Simulation summary

Compound & Space group & Case & measured & Functional & Result \\
\hline
sodium zinc scandium sulfide NaZn$_2$ScS$_4$ & #164 & temperature: 300 & - & Boltzmann equation in PBEsol & isotropic average of κ$_{ph}$ at T = 300 K from the Peierls-Boltzmann equation at the PBEsol level 5.18 W/(m K) \\
anatase HfO2 & I41/amd & temperature: 300 & HfO2 (monoclinic, P21/c): thermal conductivity = 1.67 W/(m K) (311 K) & Boltzmann equation in PBEsol & isotropic average of κ$_{ph}$ at T = 300 K from the Peierls-Boltzmann equation at the PBEsol level 13.99 W/(m K) \\
barium aluminum sulfide & #97 & temperature: 300 & - & Boltzmann equation in PBEsol & isotropic average of κ$_{ph}$ at T = 300 K from the Peierls-Boltzmann equation at the PBEsol level 4.11 W/(m K); lattice thermal conductivity along the least conductive direction at 300 K (BTE, PBEsol) 2.03 W/(m K); κ$_L$,max/κ$_L$,min at 300 K from the PBEsol phonon BTE 4.07; phonon ⟨Γ/ω⟩ at 300 K (PBEsol, BTE) 1.8 %; κ$_C$/(κ$_P$ + κ$_C$) at T = 300 K (PBEsol phonon BTE) 3 % \\
PbFCl-type lanthanum fluoroselenide & - & temperature: 300 & - & Boltzmann equation in PBEsol & isotropic average of κ$_{ph}$ at T = 300 K from the Peierls-Boltzmann equation at the PBEsol level 4.10 W/(m K) \\
YAB (yttrium aluminium borate) & #155 & temperature: 300 & thermal conductivity = 11.591 W/(m K) (single crystal, along c) & Boltzmann equation in PBEsol & isotropic average of κ$_{ph}$ at T = 300 K from the Peierls-Boltzmann equation at the PBEsol level 9.00 W/(m K); lattice thermal conductivity along the least conductive direction at 300 K (BTE, PBEsol) 8.57 W/(m K); κ$_L$,max/κ$_L$,min at 300 K from the PBEsol phonon BTE 1.15; phonon ⟨Γ/ω⟩ at 300 K (PBEsol, BTE) 1.1 %; κ$_C$/(κ$_P$ + κ$_C$) at T = 300 K (PBEsol phonon BTE) 7 % \\
BYF & #12 & temperature: 300 & thermal conductivity = 3.5 W/(m K) (monoclinic, 300 K) & Boltzmann equation in PBEsol & isotropic average of κ$_{ph}$ at T = 300 K from the Peierls-Boltzmann equation at the PBEsol level 2.34 W/(m K) \\
rubidium zinc aluminum phosphide RbZnAlP$_2$ & #156 & temperature: 300 & - & Boltzmann equation in PBEsol & isotropic average of κ$_{ph}$ at T = 300 K from the Peierls-Boltzmann equation at the PBEsol level 4.82 W/(m K); lattice thermal conductivity along the least conductive direction at 300 K (BTE, PBEsol) 1.98 W/(m K); κ$_L$,max/κ$_L$,min at 300 K from the PBEsol phonon BTE 3.15; phonon ⟨Γ/ω⟩ at 300 K (PBEsol, BTE) 1.7 %; κ$_C$/(κ$_P$ + κ$_C$) at T = 300 K (PBEsol phonon BTE) 2 % \\
Sm$_2$O$_2$Te & #139 & temperature: 300 & - & Boltzmann equation in PBEsol & isotropic average of κ$_{ph}$ at T = 300 K from the Peierls-Boltzmann equation at the PBEsol level 6.12 W/(m K); lattice thermal conductivity along the least conductive direction at 300 K (BTE, PBEsol) 2.65 W/(m K); κ$_L$,max/κ$_L$,min at 300 K from the PBEsol phonon BTE 2.96; phonon ⟨Γ/ω⟩ at 300 K (PBEsol, BTE) 1.5 %; κ$_C$/(κ$_P$ + κ$_C$) at T = 300 K (PBEsol phonon BTE) 2 % \\
zinc gallium tantalum nitride Zn$_2$GaTaN$_4$ & #82 & temperature: 300, grain: 20 & - & Boltzmann equation in PBEsol & isotropic average of κ$_{ph}$ at T = 300 K from the Peierls-Boltzmann equation at the PBEsol level 42.88 W/(m K); PBEsol lattice thermal conductivity at 300 K for a grain size of 20 nm 7.30 W/(m K) \\
NaTa(BO$_3$)$_2$ & #148 & temperature: 300 & - & Boltzmann equation in PBEsol & isotropic average of κ$_{ph}$ at T = 300 K from the Peierls-Boltzmann equation at the PBEsol level 5.16 W/(m K); lattice thermal conductivity along the least conductive direction at 300 K (BTE, PBEsol) 1.66 W/(m K); κ$_L$,max/κ$_L$,min at 300 K from the PBEsol phonon BTE 4.16; phonon ⟨Γ/ω⟩ at 300 K (PBEsol, BTE) 2.7 %; κ$_C$/(κ$_P$ + κ$_C$) at T = 300 K (PBEsol phonon BTE) 5 % \\
tantalum orthoborate & #141 & temperature: 300, grain: 20 & - & Boltzmann equation in PBEsol & isotropic average of κ$_{ph}$ at T = 300 K from the Peierls-Boltzmann equation at the PBEsol level 46.20 W/(m K); κ$_l$,avg (300 K, grain size 20 nm, BTE/PBEsol) 8.71 W/(m K) \\
potassium rhodium oxide KRhO$_2$ & #166 & temperature: 300 & - & Boltzmann equation in PBEsol & isotropic average of κ$_{ph}$ at T = 300 K from the Peierls-Boltzmann equation at the PBEsol level 33.43 W/(m K) \\
Sc$_2$SeS$_2$ & #71 & - & - & Boltzmann equation in PBEsol & isotropic average of κ$_{ph}$ at T = 300 K from the Peierls-Boltzmann equation at the PBEsol level 9.04 W/(m K) \\
MoPN & #156 & temperature: 300 & - & Boltzmann equation in PBEsol & isotropic average of κ$_{ph}$ at T = 300 K from the Peierls-Boltzmann equation at the PBEsol level 96.92 W/(m K); lattice thermal conductivity along the least conductive direction at 300 K (BTE, PBEsol) 85.26 W/(m K); κ$_L$,max/κ$_L$,min at 300 K from the PBEsol phonon BTE 1.41; phonon ⟨Γ/ω⟩ at 300 K (PBEsol, BTE) 0.2 %; κ$_C$/(κ$_P$ + κ$_C$) at T = 300 K (PBEsol phonon BTE) 0.0 % \\
beryllium palladium fluoride BePdF$_4$ & #82 & temperature: 300 & - & Boltzmann equation in PBEsol & isotropic average of κ$_{ph}$ at T = 300 K from the Peierls-Boltzmann equation at the PBEsol level 7.11 W/(m K) \\
barium zirconium oxide Ba$_5$Zr$_2$O$_9$ & #13 & temperature: 300 & - & Boltzmann equation in PBEsol & isotropic average of κ$_{ph}$ at T = 300 K from the Peierls-Boltzmann equation at the PBEsol level 1.36 W/(m K); lattice thermal conductivity along the least conductive direction at 300 K (BTE, PBEsol) 1.13 W/(m K); κ$_L$,max/κ$_L$,min at 300 K from the PBEsol phonon BTE 1.49; phonon ⟨Γ/ω⟩ at 300 K (PBEsol, BTE) 7.1 %; κ$_C$/(κ$_P$ + κ$_C$) at T = 300 K (PBEsol phonon BTE) 36 % \\
rhodium(III) fluoride & #167 & temperature: 300 & - & Boltzmann equation in PBEsol & isotropic average of κ$_{ph}$ at T = 300 K from the Peierls-Boltzmann equation at the PBEsol level 24.96 W/(m K) \\
cesium scandium oxide CsScO$_2$ & #33 & temperature: 300 & - & Boltzmann equation in PBEsol & isotropic average of κ$_{ph}$ at T = 300 K from the Peierls-Boltzmann equation at the PBEsol level 1.17 W/(m K); lattice thermal conductivity along the least conductive direction at 300 K (BTE, PBEsol) 1.09 W/(m K); κ$_L$,max/κ$_L$,min at 300 K from the PBEsol phonon BTE 1.16; phonon ⟨Γ/ω⟩ at 300 K (PBEsol, BTE) 7.5 %; κ$_C$/(κ$_P$ + κ$_C$) at T = 300 K (PBEsol phonon BTE) 41 % \\
half-Heusler LiMgSb & - & temperature: 300, grain: 50 & - & Boltzmann equation in PBEsol & isotropic average of κ$_{ph}$ at T = 300 K from the Peierls-Boltzmann equation at the PBEsol level 9.35 W/(m K); κ$_l$,avg (300 K, grain size 50 nm, BTE/PBEsol) 3.50 W/(m K) \\
barium disulfide & #15 & temperature: 300 & - & Boltzmann equation in PBEsol & isotropic average of κ$_{ph}$ at T = 300 K from the Peierls-Boltzmann equation at the PBEsol level 2.45 W/(m K); lattice thermal conductivity along the least conductive direction at 300 K (BTE, PBEsol) 2.07 W/(m K); κ$_L$,max/κ$_L$,min at 300 K from the PBEsol phonon BTE 1.30; phonon ⟨Γ/ω⟩ at 300 K (PBEsol, BTE) 2.9 %; κ$_C$/(κ$_P$ + κ$_C$) at T = 300 K (PBEsol phonon BTE) 4 % \\